{"compound": "LaAl₂Ge₂", "space_group": "P3̄m1, #164", "system": "r2SCAN structure", "method": "PBEsol + Boltzmann transport with a constant relaxation time", "remark": "the same calculation in r2SCAN missed its lab check on Hall coefficients for a constant mean free path; so anisotropic that a polycrystal's value can lie far from the mean", "ordinary Hall coefficient for B ∥ a and ω_cτ ≪ 1 at 295 K (R_H < 0 for electrons) [×10⁻¹⁰ m³/C]": -3.34, "initial slope dρ_H/dB of the ordinary Hall resistivity at 295 K for B ∥ c (negative if electron-like) [×10⁻¹⁰ m³/C]": -1.61, "orientationally averaged weak-field ordinary Hall coefficient at 295 K [×10⁻¹⁰ m³/C]": -2.76}
{"compound": "V3Ga2N", "space_group": "P4132", "system": "r2SCAN structure", "method": "r²SCAN + Boltzmann transport with a constant relaxation time", "remark": "this method missed its lab check on Hall coefficients for a constant mean free path; a lower, magnetic state may exist; the mean Hall coefficient's sign depends on the scattering that is assumed", "ordinary R_H at 295 K (low-field limit, negative if electron-like) [×10⁻¹⁰ m³/C]": -9.35}